{"compound": "wurtzite AlN", "space_group": "P63mc", "system": "vanadium (V, which isn't a vacancy) on Al's site, charge -1, spin 3/2, about C1 symmetry, nucleus: Al with 4 N at 1.83 to 1.91 Å, 3.12 Å from the atom with the most spin", "method": "HSE06", "²⁷Al nuclear quadrupole coupling constant (NQCC) [MHz]": -4.95, "asymmetry parameter of the electric-field-gradient (EFG) tensor": 0.36, "atomic spin population (Voronoi partitioning) [electrons]": 0.016, "PAW-sphere s spin population of the atom [electrons]": 0.003, "PAW-sphere p spin population of the atom [electrons]": 0.003, "d-orbital spin population in the atom's PAW sphere [electrons]": 0.002}